chalcopyrite AgAlTe2 (temperature: 300) was studied in GGA-PBEsol, where its lattice thermal conductivity along the most conductive direction at room temperature from the Boltzmann transport equation with PBEsol equals 2.22 W/m·K, its PBEsol-BTE mean phonon thermal conductivity at room temperature neglecting phonon-isotope scattering equals 2.17 W/m·K, its PBEsol-BTE ratio of four-phonon to total scattering for heat-transporting modes at room temperature equals 25.0 %, its mean free path at which the normalised cumulative κ_ph reaches 0.5 at room temperature in PBEsol BTE calculations equals 87.1 nm, its a-axis lattice thermal conductivity at room temperature (BTE, PBEsol) equals 2.22 W/m·K and its lattice thermal conductivity along the b axis at room temperature from the Boltzmann transport equation with PBEsol equals 2.22 W/m·K.
Mg7Au2Sn (space group I4/mmm) was studied in r²SCAN, where its theoretical density equals 5.22 g/cm³, its energy relative to competing phases equals 40 meV/atom, its E_coh equals 2.57 eV atom⁻¹ and its Fermi-level density of states equals 0.31 per eV per atom.